amorphous Al2O3 with 7.2 OH per nm², inhibitor layer of tris(dimethylamino)(methyl)silane (bound by SiMe(NMe2)3 + H* → SiC5H15N2* + C2H7N), 1.11 nm² cell, 0.9 molecules per nm² by r2SCAN+rVV10 (remark: one patch of a glass that a learned potential made; the slab has a lower form) -> fraction of the surface covered by the molecules' van der Waals spheres 0.39, diameter of the widest opening 6.6 Å, mean height of the molecules' top atoms above the surface 4.6 Å
amorphous oxide of Ga and Zn in the atomic ratio 5:1, Ga atom (neighbours O at 1.84, 1.88 and 1.89 Å; nearest metal Ga at 3.17 Å; 1.64 Å from the defect) with the most spin in its sphere at an O vacancy (charge +1; the missing O was bonded to 3 Ga; nearest metals Ga at 1.6 Å, Ga at 2.3 Å, Ga at 2.5 Å, Ga at 2.9 Å and Ga at 3.3 Å) by HSE06 on r2SCAN geometries (remark: a learned potential made the glass; it may ionize in a larger cell; this form is never the stable one in HSE06) -> net s spin on the atom (in its PAW sphere) 0.157 electrons, net p spin on the atom (in its PAW sphere) 0.123 electrons, net d spin on the atom (in its PAW sphere) 0.005 electrons